DFT results

Calculations on Ge5Si (P3m1) (ε_biax = +1% in the (0001) plane) with PBEsol yield a unit-cell parameter a of 4.031 angstrom, a unit-cell edge length c of 9.722 angstrom, a density of 4.749 g/cm3, a mean distance to the closest neighbouring atom of 2.441 angstrom, a distance from silicon to the closest atom in its first coordination shell of 2.407 angstrom and a distance from silicon to the furthest atom in its first coordination sphere of 2.447 angstrom.